CrFeB4 in #187 / WC / density of states N(E) averaged over approximately E_F ± 0.4 eV 0.467 states/eV per atom
ZrNb3C4 in #166, niobium-site hafnium (site 2 of 2), 1 in 12 / GGA-PBE / density of states N(E) averaged over approximately E_F ± 0.4 eV 0.335 states/eV per atom
NbW2MoS8 in P-6m2, As substituting for S (site 1 of 4), 1 in 24 / LDA (remark: doubtful) / density of states N(E) averaged over approximately E_F ± 0.4 eV 0.281 states/eV per atom
MoReS2Te2 in #44, molybdenum-site niobium, 1 in 4 / GGA-PBE / density of states N(E) averaged over approximately E_F ± 0.4 eV 0.471 states/eV per atom
TiTaC2 in R-3m, neutral N interstitial, 28-atom cell / GGA-PBE / density of states N(E) averaged over approximately E_F ± 0.4 eV 0.268 states/eV per atom
NbSnS2Se2 in #156 / LDA / density of states N(E) averaged over approximately E_F ± 0.4 eV 0.352 states/eV per atom
TaNb2C3 in #164, niobium-site vanadium, 1 in 8 / GGA-PBEsol / density of states N(E) averaged over approximately E_F ± 0.4 eV 0.364 states/eV per atom
Ag3AsO4 in #218 / GGA-PBE (remark: doubtful) / density of states N(E) averaged over approximately E_F ± 0.4 eV 0.088 states/eV per atom